DFT results

| crystal | case | theory | remark | total energy difference with respect to the wurtzite phase [meV per formula unit] |
|---|---|---|---|---|
| rs-AlN with 4.17 cation% Ga and 4.17 cation% La | stress-free, one quasi-random Al44Ga2La2N48 cell | DFT-r2SCAN | the same calculation in r2SCAN+rVV10 missed its lab check | 481.1 |